First-principles data

compound, space group, case, method, remark, calculated bandgap energy [eV]
Sn3Pb3S4Se2, P3m1, "-3% strain along the [11-20] axis, no transverse cell relaxation", hybrid DFT (HSE06), -, 0.24
Ga3Al3Ag2Fe, P-62m, in the unit cell of FeZn2Al3Ga3, MS-B86bl, -, 0.00
ZnAuCo2Ba4, P-6m2, -, DFT (PBEsol), -, 0.00
TaWMo2C4, P3m1, "+2% biaxial strain in the (0001) plane, other dimensions held", revTPSS, -, 0.00
TaSiAs, P3_112, -, mBEEF, -, 0.00
Ti4NbW3Cu4, P-1, -, hybrid DFT (HSE06), -, 0.00
GaCdNi4Ti2, P4/mmm, in the unit cell of Ti2Ni4InGa, hybrid DFT (HSE06), doubtful: it relaxed to a cell whose proportions differ from the given one's by over 8%, 0.00
GaSc5Te4, I4/m, -, hybrid DFT (HSE06), -, 0.00